DFT results

## the gas-phase reaction La(NEtMe)3 → La(NEtMe)2 + NEtMe
PBE0-D3(BJ) results
La-N bond length to the leaving ligand in the reactant: 2.285 angstrom
summed Wiberg-Mayer bond order to the departing ligand: 0.94
relaxed bond force constant k_relaxed for the bond that dissociates: 172 N/m
Bader fragment charge of the leaving ligand before dissociation: -0.67 e
bond snapping energy (electronic, unrelaxed fragments): 336 kJ mol⁻¹

## gas-phase reaction LaCl3(NMe3) → LaCl3 + NMe3
PBE0-D3(BJ) results
La-N bond length to the leaving ligand in the reactant: 2.572 angstrom
summed Wiberg-Mayer bond order to the departing ligand: 0.39
relaxed bond force constant k_relaxed for the bond that dissociates: 83 N/m
Bader fragment charge of the leaving ligand before dissociation: 0.10 e
bond snapping energy (electronic, unrelaxed fragments): 152 kJ mol⁻¹